DFT results

An In atom (neighbours O at 2.09, 2.13, 2.15, 2.20 and 2.22 Å; nearest metal Zn at 2.95 Å; 4.9 Å from the defect) at an O vacancy (charge +1; the missing O was bonded to 2 In and 2 Zn; nearest metals In at 2.0 Å, Zn at 2.1 Å, In at 2.2 Å, Zn at 2.9 Å and Zn at 3.5 Å) in a-In-Zn-O (cation ratio In:Zn = 1:2) was studied in HSE06 on r²SCAN geometries (remark: not checked against measurements; a learned potential made the glass; it may ionize in a larger cell; this method's Ga and In couplings were 30 to 70% too small in two measured radicals; the isotropic part lacks core polarization; this form is never the stable one in HSE06), where its isotropic ¹¹⁵In HFCC equals 104 MHz, its smallest-magnitude principal value of the ¹¹⁵In hyperfine tensor equals 102 MHz, its principal value of A(¹¹⁵In) with the second-largest magnitude equals 102 MHz and its principal hyperfine parameter Aii of ¹¹⁵In (largest in magnitude) equals 106 MHz.